DFT results

When the initial uptake of bis(ethylcyclopentadienyl)ruthenium after the inhibitor CF3COOH (100 Pa; a full layer wherever it stays) on bare Ru(0001) versus methylated amorphous SiO₂ (a model of SiOCH), with 2.8 Si-CH₃ and 1.4 OH per nm² (precursor at 10 Pa) is calculated with transition-state theory on optB88-vdW//r2SCAN+rVV10 (no better than guessing on published processes) (remark: r2SCAN+rVV10 missed its lab check on sticking probabilities; first steps on ideal surfaces, not a film's selectivity; one patch of a glass that a learned potential made; the limits are for a further step that takes 1 s or no time; the slab may have a lower form; this approach missed its lab check on selectivity), the lower limit of the common logarithm of the Ru(0001)-to-SiOCH uptake-rate ratio at 150 °C is -33.3 and the upper bound on log10 of the uptake-rate ratio, Ru(0001) to SiOCH, at 150 °C is -29.6.